Calculated properties

crystal & symmetry & experimental value & theory & hole mass (along b) [m_e] & hole mass (along c) [m_e] & hole mass (along a) [m_e] \\
\hline
orthorhombic TiO$_2$ (titanium dioxide) & Pnma & TiO2 (anatase, I41/amd): hole mass = 0.8 m_e, hole mass = 0.8 m_e (298 K) & r²SCAN & 1.9 & 3.9 & 7.8 \\